Simulation summary

formula & system & method & remark & result \\
\hline
α-AlF$_3$(01-12) carrying one AlF$_3$ adspecies & ligand transfer F* + GeCl4 → Cl* + GeFCl3, which hands Cl to the added Al atom (originally bonded to 5 F), cell area 1.92 nm² & r2SCAN+rVV10 & the product has a lower form & ΔE$_{ZPE}$ for the reaction, from isolated reactants to isolated products -0.01 eV \\
Si$_{0.5}$Ge$_{0.5}$(100)-2×1 with one Cl saturating the dangling bond of each dimer atom & etch step (*Ge)GeCl3 + H(g) → *Ge• + GeHCl3(g) (H• breaking the last Ge-Ge back bond; once the site has reacted with 2 Cl2), at a site with one Ge that starts bonded to Cl at 2.17, Cl at 2.17, Cl at 2.19 and Ge at 2.57 Å, whose 2.57 Å bond breaks, 1.22 nm² cell & r2SCAN+rVV10 & includes the strain of a crowded layer; may include the relief of strain in an etched pit; one random arrangement of the alloy & ZPE(separated products) − ZPE(separated reactants) 0.19 eV \\
amorphous Si$_3$N$_4$ with F and NH surface densities of 4.3 and 4.3 nm⁻², respectively & etch step (*N)3SiF + H(g) → (*N)2SiHF + *N• (H• breaking the Si-N back bond, from the Si side), reactive Si starting with F, N, N, N neighbours at 1.58, 1.73, 1.77, 1.80 Å, losing its 1.80 Å bond, 1.16 nm² simulation cell & r2SCAN+rVV10 & its edge-sharing tetrahedra may be unusually reactive; one patch of a glass that a learned potential made; one site of one small amorphous model; the surface is metastable, as it has a lower form & zero-point term in the energy of reaction, referenced to the separated reactants 0.21 eV \\
Si(110) with every top Si atom bearing a single F & etch step Br(g) → Br (on the site's own Si), with the surface's Si-Si parted (the first reaction of Br• near the Si-Si chain bond of (*Si)(*SiF)SiF2; once the site has reacted with 1 F2), cell area 1.25 nm² & r2SCAN+rVV10 & without the halogen atom's spin-orbit coupling & zero-point correction to ΔE$_r$, infinitely separated reactants to product 0.02 eV \\
amorphous TiSi2O6 & reaction Ti-O + NH3 → Ti-NH2 + H-O of one molecule with one Ti-O bond, at one 1.79 Å bond picked as typical, with the attacked Ti bonded to 4 O, and the leaving O to 1 Si and 1 Ti at an angle of 129° to the bond & r2SCAN+rVV10 & a learned potential made the glass; other bonds change too; the attacked bond doesn't fully break & zero-point energy correction to the reaction energy (relative to the free gas and the empty glass) 0.10 eV \\
LiF(100) & ligand transfer F* + SiHCl(CH3)2 → Cl* + SiHF(CH3)2, which hands Cl to a top Li atom (originally bonded to 5 F), 1.18 nm² cell & r2SCAN+rVV10 & the product has a lower form & ΔE$_{ZPE}$ for the reaction, from isolated reactants to isolated products 0.04 eV \\
hydroxylated beta-Ga$_2$O$_3$ (010) surface with 5.8 terminal and 5.8 bridging OH groups per square nanometre & reaction O-In(NMe2)2* + H2O → O-In(NMe2)(OH)* + HNMe2 (co-reactant's ligand exchange; following O-H* + In(NMe2)3 → O-In(NMe2)2* + HNMe2; the grafted In is bonded to one O and two OH of the surface), surface supercell of 1.37 nm² & r2SCAN+rVV10 & other bonds change too & change in zero-point energy from the separated reactants to the separated products 0.13 eV \\
a-SiO$_2$ (4.1 OH/nm²) & reaction (O)2AlCl* + H2O → (O)2Al(OH)* + HCl (co-reactant's ligand exchange; following O-H* + AlCl3 → O-AlCl2* + HCl and then O-H* + O-AlCl2* → (O)2AlCl* + HCl; the grafted Al is bonded to two O and one OH of the surface), simulation cell of area 1.45 nm² & r2SCAN+rVV10 & one patch of a glass that a learned potential made & ZPE(separated products) − ZPE(separated reactants) -0.05 eV \\